First-principles data

We ran r2SCAN on tetragonal intermetallic Pd₄NiAgSn₂ (P4/nmm, No. 129) (on the lattice of Pd4AgAuSn2) and found that its density of states N(E) averaged over approximately E_F ± 0.4 eV is 0.551 states/eV per atom. We ran LDA on orthorhombic Sc₂CrAuC (scandium chromium gold carbide) (Cmmm, No. 65) (spins parallel) and found that its density of states N(E) averaged over approximately E_F ± 0.4 eV is 0.766 states/eV per atom, its spin polarisation of the electronic states near the Fermi level is -18.42 % and its largest local spin magnetic moment μ_spin is 1.236 Bohr magnetons. When FeB-type HfSi (Pnma, No. 62) is calculated with r2SCAN, the density of states N(E) averaged over approximately E_F ± 0.4 eV is 0.244 states/eV per atom. We ran LDA on trigonal Zr₄S₂Se₅Te (P3m1, No. 156) and found that its density of states N(E) averaged over approximately E_F ± 0.4 eV is 0.234 states/eV per atom. When orthorhombic LaMnRuP₂ (lanthanum manganese ruthenium phosphide) (F222, No. 22) is calculated with PBEsol, the density of states N(E) averaged over approximately E_F ± 0.4 eV is 0.602 states/eV per atom. We ran PBEsol on trigonal intermetallic PdAg₃Au₃In₅ (P3m1, No. 156) and found that its density of states N(E) averaged over approximately E_F ± 0.4 eV is 0.383 states/eV per atom. When LaMnAl6 (P4/mmm) (spins ferromagnetic) is calculated with WC, the density of states N(E) averaged over approximately E_F ± 0.4 eV is 0.513 states/eV per atom, the spin polarisation of the electronic states near the Fermi level is -38.93 % and the largest local spin magnetic moment μ_spin is 2.483 Bohr magnetons. When orthorhombic LaRuIrAsP (Imm2, No. 44) is calculated with MS0, the density of states N(E) averaged over approximately E_F ± 0.4 eV is 0.457 states/eV per atom. We ran r2SCAN on monoclinic Pt₃Ni₅Ge₃Si₅ (Cm, No. 8) (at 6 GPa) and found that its density of states N(E) averaged over approximately E_F ± 0.4 eV is 0.288 states/eV per atom. We ran optB88-vdW on cubic RaSrCaFeS₆ (F-43m, No. 216) (no spin) and found that its density of states N(E) averaged over approximately E_F ± 0.4 eV is 1.192 states/eV per atom. We ran HSE06 on orthorhombic PbSn₂HgSe₄ (lead tin mercury selenide) (Cmmm, No. 65) (remark: doubtful) and found that its density of states N(E) averaged over approximately E_F ± 0.4 eV is 0.103 states/eV per atom. We ran PBEsol on tetragonal Sr₆AlGaO₂ (strontium aluminum gallium oxide) (I4/mmm, No. 139) and found that its density of states N(E) averaged over approximately E_F ± 0.4 eV is 0.705 states/eV per atom. We ran LAK on trigonal TaMo₃Se₇Te (P3m1, No. 156) and found that its density of states N(E) averaged over approximately E_F ± 0.4 eV is 0.225 states/eV per atom. We ran HSE06 on Hg2Sn2AsSb3 (Amm2) and found that its density of states N(E) averaged over approximately E_F ± 0.4 eV is 0.147 states/eV per atom. When orthorhombic TiCoRhSi (titanium cobalt rhodium silicide) (Cmmm, No. 65) (+2% biaxial strain in the (001) plane, other dimensions held) is calculated with r²SCAN-L, the density of states N(E) averaged over approximately E_F ± 0.4 eV is 0.651 states/eV per atom. We ran vdW-DF3-opt2 on orthorhombic intermetallic WRh (Amm2, No. 38) and found that its density of states N(E) averaged over approximately E_F ± 0.4 eV is 0.856 states/eV per atom. When hexagonal Ti₅As₃ (titanium arsenide) (P6₃/mcm, No. 193) is calculated with rev-vdW-DF2, the density of states N(E) averaged over approximately E_F ± 0.4 eV is 0.936 states/eV per atom. When Y4BSeS2 (Imma) (Imma order with 46% unlike pairs) is calculated with r²SCAN+SOC, the density of states N(E) averaged over approximately E_F ± 0.4 eV is 0.277 states/eV per atom. We ran PBEsol on Ti2Co5NiAl4 (I4/mmm) and found that its density of states N(E) averaged over approximately E_F ± 0.4 eV is 0.682 states/eV per atom. We ran r2SCAN on monoclinic ordered Ge₁.₂₅Si₁.₇₅C (Pm, No. 6) (+2% uniaxial strain along [001]) and found that its density of states N(E) averaged over approximately E_F ± 0.4 eV is 0.076 states/eV per atom, its E_strain is 3.745 meV/atom and its uniaxial stress (tension positive) is 3.743 GPa. When SnPbSi6C4Ge4 (Amm2) is calculated with r2SCAN, the density of states N(E) averaged over approximately E_F ± 0.4 eV is 0.228 states/eV per atom. When monoclinic intermetallic V₈CrMo₃ (C2/m, No. 12) (+1% biaxial strain in the (100) plane) is calculated with SCAN+rVV10, the density of states N(E) averaged over approximately E_F ± 0.4 eV is 1.157 states/eV per atom. We ran r2SCAN on tetragonal ScCoC (scandium cobalt carbide) (P4₂/mmc, No. 131) (spins alternating (001) planes) and found that its density of states N(E) averaged over approximately E_F ± 0.4 eV is 0.607 states/eV per atom. We ran PBEsol on orthorhombic Hf₃Co₂Pt₂Si₅ (hafnium cobalt platinum silicide) (Pmm2, No. 25) and found that its density of states N(E) averaged over approximately E_F ± 0.4 eV is 0.497 states/eV per atom. When orthorhombic Ba₃Sr₃Zn₂CdIn₃ (Imm2, No. 44) is calculated with HSE06, the density of states N(E) averaged over approximately E_F ± 0.4 eV is 0.651 states/eV per atom. When trigonal W₃ZrS₇Te (P3m1, No. 156) (at 1 GPa) is calculated with HSE06+D3(BJ) (remark: doubtful: the average over energy may be far from the value at the Fermi level itself, and can even change the other way), the density of states N(E) averaged over approximately E_F ± 0.4 eV is 0.106 states/eV per atom. When monoclinic FeBr₂ (iron bromide) (C2/m, No. 12) is calculated with PBEsol+SOC (remark: not the ground state), the density of states N(E) averaged over approximately E_F ± 0.4 eV is 1.040 states/eV per atom, the largest local spin magnetic moment μ_spin is 3.436 Bohr magnetons and the largest orbital moment magnitude on any atom is 0.106 Bohr magnetons. As measured, FeBr2 (hexagonal, P-3m1) has an ordered moment of 4.4 μB (for Fe, neutron diffraction). We ran HSE06 on monoclinic intermetallic Ru₆Cu₂IrCo₆ (Cm, No. 8) (+1.6% uniaxial strain along [001]) (remark: not the ground state) and found that its density of states N(E) averaged over approximately E_F ± 0.4 eV is 0.489 states/eV per atom, its spin polarisation of the electronic states near the Fermi level is -19.09 % and its largest local spin magnetic moment μ_spin is 2.340 Bohr magnetons. When tetragonal intermetallic Sc₂CrPd₉ (P4/mmm, No. 123) is calculated with mBEEF, the density of states N(E) averaged over approximately E_F ± 0.4 eV is 0.805 states/eV per atom, the spin polarisation of the electronic states near the Fermi level is 23.12 % and the largest local spin magnetic moment μ_spin is 3.451 Bohr magnetons. We ran r2SCAN on trigonal Ba₃FeTa₂O₉ (barium iron tantalum oxide) (P-3m1, No. 164) (remark: doubtful: the run may have ended in a false, metastable or unconverged electronic or spin state) and found that its density of states N(E) averaged over approximately E_F ± 0.4 eV is 0.172 states/eV per atom and its spin polarisation of the electronic states near the Fermi level is -99.94 %. We ran HSE06 on trigonal Sr₃NiBi₂O₉ (strontium nickel bismuth oxide) (P-3m1, No. 164) and found that its density of states N(E) averaged over approximately E_F ± 0.4 eV is 0.070 states/eV per atom. We ran optB86b-vdW on rhombohedral HfNb₃O₈ (hafnium niobium oxide) (R-3m, No. 166) (+2% biaxial strain in the (0001) plane) and found that its density of states N(E) averaged over approximately E_F ± 0.4 eV is 0.643 states/eV per atom.